Calculated properties

Task: estimate the HSE result for monoclinic WCoCa2O6 (P2_1/c, monoclinic).
Answer: computed band gap 3.6 eV